First-principles data

titanium niobium nitride Ti2Nb2N3 (space group I4/mmm, tetragonal) by HSEsol → density of states within about 0.2 eV of the Fermi level 0.362 states/eV per atom
manganese rhodium germanide Mn2RhGe (space group P4/mmm, tetragonal) by WC (remark: doubtful: the result may owe much to the strain of another method's geometry) → density of states within about 0.2 eV of the Fermi level 1.005 states/eV per atom, mean Fermi velocity 2.129 10⁵ m/s, spin polarisation near the Fermi level -19.04 %, largest spin moment on one atom 2.905 μB
Sr2CuNi2 (space group Immm) by DFT (PBEsol) → density of states within about 0.2 eV of the Fermi level 0.489 states/eV per atom, shear modulus (Hill average) 26.57 GPa, Young's modulus (Hill average) 68.56 GPa, Drude plasma energy (mean over directions) 3.476 eV, resistivity times mean free path, ρλ (mean over directions) 19.46 10⁻¹⁶ Ω m², Poisson's ratio (Hill average) 0.290
HfOSTi (space group P63mc, hexagonal) by r2SCAN+SOC → density of states within about 0.2 eV of the Fermi level 0.441 states/eV per atom